Calculated properties

compound  case  theory  remark  result
gaseous GeCl2(NEtMe)  name: dichloro(ethylmethylamido)germanium  PBE0-D3(BJ)//ωB97X-D3(BJ)  not checked against measurements  ionization energy without geometry relaxation 8.08 eV; vertical electron affinity 2.01 eV; electron affinity (adiabatic) 2.88 eV; vertical detachment energy of the anion 3.61 eV
the aqueous cleavage of the Si-N bond of Si(NHSiH3)2(NH2)-NH2 (a cluster model of silicon nitride) by HF2⁻  3 further explicit waters, etchant at 1 mol/L, associative path  ωB97M-V/SMD//B3LYP-D4  this method missed its lab check; the change with temperature is unreliable; ωB97M-V's Si-N barriers are far below those from measured etch rates  free energy of activation ΔG$_{act}$ (80 °C, max. rise from reactants or any prior minimum) 43.7 kJ mol⁻¹; log10 k (Eyring, per bond, k in s⁻¹, 80 °C, 1 M etchant) 6.4